{"formula": "β-TaNO", "sg": "P21/c", "case": "(010) surface, 10.1 Å film", "xc": "BLYP", "remark": "doubtful: it includes the strain energy of another functional's geometry", "specific surface energy [J/m2]": 2.86}
{"formula": "CdI2-type vanadium(IV) telluride", "case": "2D sheet, layer count 1", "xc": "r2SCAN+D3(BJ)", "energy of cleavage [J/m2]": 0.43}
{"formula": "AgIr", "sg": "P4/mmm", "xc": "LDA", "DOS within ~0.4 eV of EF [states/eV per atom]": 1.337}
{"formula": "lithium gallium ditelluride", "sg": "R3m", "xc": "SevenNet-l3i5 (machine-learned potential)", "volume [A^3/atom]": 31.1}
{"formula": "V2ZnAl", "sg": "P4/mmm", "case": "(110) surface, thickness t = 5.5 Å", "xc": "PBE", "DOS within ~0.2 eV of EF [states/eV per atom]": 1.114}
{"formula": "Ni2AsSb", "sg": "P-6m2", "case": "(11-20) surface, 9.4 Å film", "xc": "PBE", "work function φ [eV]": 4.66}
{"formula": "Zn5S3Se2", "sg": "C2", "case": "(100) surface, thickness t = 17.3 Å", "xc": "r2SCAN+D3(BJ)", "calculated energy band gap [eV]": 1.80}
{"formula": "titanium monosilicide", "sg": "Cmmm", "xc": "PBEsol", "DOS within ~0.2 eV of EF [states/eV per atom]": 0.570, "average band velocity magnitude at EF [10⁵ m/s]": 4.438}
{"formula": "K3AgCrSeO8", "sg": "P3m1", "xc": "PET-OMat-S (machine-learned potential)", "remark": "doubtful: the cell and its end members may not have kept one structure", "excess enthalpy over a mechanical mixture of P-3m1 K3AgCr2O8 and P-3m1 K3AgSe2O8 [meV per atom]": -0.748}
{"formula": "Mg2GeSiN4", "sg": "Pc", "case": "S substitutional on N (site 3 of 4), 1/16 substitution", "xc": "MACE-MPA-0 (machine-learned potential)", "substitution energy [eV]": 1.87}
{"formula": "MgZnSe2", "sg": "P3m1", "case": "(11-20) surface, 4.1 Å film", "xc": "PBEsol", "mean distance to the closest neighbouring atom [angstrom]": 2.405, "film thickness (nucleus to nucleus) [angstrom]": 2.574, "minimum nearest-neighbour distance [angstrom]": 2.372}
{"formula": "Co3Pd", "sg": "P-6m2", "case": "Pt substituting for Pd, 25% Pt", "xc": "PBEsol", "lattice parameter along the a axis [angstrom]": 2.572, "unit-cell edge length c [angstrom]": 8.138, "average distance from the dopant site to its 12 nearest neighbors [angstrom]": 2.596, "lattice volume change on a per-atom basis [%]": 0.594}
{"formula": "Ni2Cu3", "sg": "I4/mmm", "xc": "SevenNet-l3i5 (machine-learned potential)", "formation energy [eV atom⁻¹]": 0.01}
{"formula": "α-quartz silicon(IV) oxide", "case": "(0001) surface, thickness t = 9.2 Å", "xc": "HSE06@PBE", "EA [eV]": 4.27, "lab value": "SiO2 (amorphous): electron affinity 0.9 eV (300 K, approximate)"}
{"formula": "Sr2HfSnO6", "sg": "C2/m", "case": "F substitutional on O (3-fold site), 16.7% F-doped", "xc": "r2SCAN", "calculated widest DOS gap near the Fermi level EF [eV]": 2.525, "calculated highest occupied to lowest unoccupied eigenvalue gap [eV]": 0.000}
{"formula": "hafnium(IV) selenide", "sg": "P63/mmc", "xc": "PBE+D3(BJ)", "formation energy [eV atom⁻¹]": -1.16}